Calculated properties

Task: estimate the HSE06 result for LAO (LaAlO3) (P63/mmc).
Answer: theoretical energy gap 5.02 eV
As measured, LaAlO3 (perovskite, R-3c) has a band gap of 5.6 eV.

Task: estimate the PBEsol result for ordered ZnSn0.5Si0.5N2 (I-4) ((001) in-plane biaxial strain of +2%).
Answer: theoretical energy gap 1.34 eV

Task: estimate the sX-LDA result for Na2PdH6 (Fm-3m).
Answer: theoretical energy gap 3.08 eV

Task: estimate the HSE06 result for Lu2C3N6 (R32) ((10-10) plane strained biaxially by +2.25%, remaining dimensions unchanged).
Answer: theoretical energy gap 4.83 eV

Task: estimate the GW (G0W0@HSE06) result for CsZnBiF6 (P312) (-1.5% biaxial strain in the (10-10) plane, other dimensions held).
Answer: theoretical energy gap 7.86 eV

Task: estimate the r²SCANh result for Sr3Sc2O5Te (P4/mmm).
Answer: theoretical energy gap 3.27 eV

Task: estimate the r2SCAN result for Pd3AgCu2 (P4/mmm).
Answer: theoretical energy gap 0.00 eV

Task: estimate the HSE06 result for ordered V2Ge0.5Si0.5N (P-6m2).
Answer: theoretical energy gap 0.00 eV

Q: What does HISS give for BaSc2ZnSe5 (I4/mcm)?
A: The theoretical energy gap is 1.10 eV.

Q: What does HISS give for L12 TiNi3 (Pm-3m)?
A: The theoretical energy gap is 0.00 eV.

Task: estimate the LDA result for Li2PbGeCl6 (R3).
Answer: theoretical energy gap 3.43 eV

Task: estimate the HSE06 result for InBiTa2O8 (P-1) ((001) in-plane biaxial strain of -1.6%).
Answer: theoretical energy gap 4.50 eV

Q: What does r2SCAN give for Ta5Zr (Cmmm)?
A: The theoretical energy gap is 0.00 eV.

Q: What does WC give for Ba2ZrPbO6 (Fm-3m) (+1% uniaxial strain along [111], other dimensions held)?
A: The theoretical energy gap is 2.27 eV.

Task: estimate the r²SCAN-L result for Cs2WO2S2 (C2/c).
Answer: theoretical energy gap 2.90 eV

Q: What does LAK give for Ta2W2Ag (I4/mmm) (cell parameters taken from Ta2W2Ru)?
A: The theoretical energy gap is 0.00 eV.

Task: estimate the PBEsol+D3(BJ) result for AgNCO (P21/m).
Answer: theoretical energy gap 3.08 eV

Q: What does WC give for TaMo7 (Im-3m)?
A: The theoretical energy gap is 0.00 eV.

Q: What does HSE06 give for ordered Cd0.4Hg0.6Te (R3m)?
A: The theoretical energy gap is 0.39 eV.

Task: estimate the HSE06 result for GdLiO2 (R-3m).
Answer: theoretical energy gap 4.30 eV

Q: What does optB86b-vdW+U give for ScIrSi3 (I4mm) (on the lattice of YIrSi3)?
A: The theoretical energy gap is 0.00 eV.

Q: What does HSE06 give for Mg4Zn2S3Se3 (P3m1)?
A: The theoretical energy gap is 3.20 eV.

Task: estimate the HSE06 result for Nb4Co (Fmmm).
Answer: theoretical energy gap 0.00 eV

Task: estimate the r²SCAN0 result for Cu2CdSnSe3Te (Cm) (-1% biaxial strain in the (010) plane).
Answer: theoretical energy gap 1.43 eV

Q: What does HSE12 give for ZnMn4S2Te3 (R3m) (cell parameters taken from ZnCd4S2Te3)?
A: The theoretical energy gap is 1.27 eV.

Task: estimate the TM result for Y3Au2CuAl3 (P-62m).
Answer: theoretical energy gap 0.00 eV

Q: What does HSE06 give for CuAg4In3 (P-6m2) (cell parameters taken from AuAg4In3)?
A: The theoretical energy gap is 0.00 eV.

Task: estimate the HSE06 result for Cd4SnSe5 (I4/mmm) ([110] axis strained uniaxially by -2%).
Answer: theoretical energy gap 0.00 eV

Q: What does HSEsol give for AgCuHgGeTe4 (I-4)?
A: The theoretical energy gap is 0.28 eV.

Task: estimate the HSE06 result for Ag4Au2TaNbSe3S5 (Pm).
Answer: theoretical energy gap 2.14 eV

Q: What does HISS give for hexagonal hafnium diboride?
A: The theoretical energy gap is 0.00 eV.
In experiments on HfB2 (P6/mmm), the band gap is 0 eV (a metal, no gap).

Task: estimate the OFR2 result for BaAg2SnS4 (I222).
Answer: theoretical energy gap 0.47 eV
When BaAg2SnS4 (I222) is measured, the band gap is 1.88 eV (orthorhombic, single crystal).